Computed values

* LaRh2Si2P (I4/mmm): PBEsol density of states within about 0.2 eV of the Fermi energy 0.455 states/eV per atom, arithmetic mean of the Voigt and Reuss shear moduli 29.77 GPa, Young's modulus (Voigt–Reuss–Hill average) 82.53 GPa, C11 192.4 GPa, C12 127.2 GPa, C13 70.16 GPa
* La4SnSe3 (#139), +1.6% uniaxial strain along [100], other dimensions held: r2SCAN+SOC density of states within about 0.2 eV of the Fermi energy 0.447 states/eV per atom